With PBEsol + non-self-consistent spin-orbit coupling on rescaled r2SCAN geometries, we obtain for an unsupported Ø 0.48 nm nanowire with [101̄0] axial orientation, made of hexagonal rhenium (space group No. 194) (6 atoms per unit cell) (remark: functionals differ widely on its moments) a density of states at the Fermi level of 1.13 states/(eV atom). With r2SCAN on PBEsol geometries, we obtain for randomly placed Pt atoms on Ru sites in Ru (space group P63/mmc) (12.0 per 100 lattice sites) a density of states at the Fermi level of 0.75 states/(eV atom).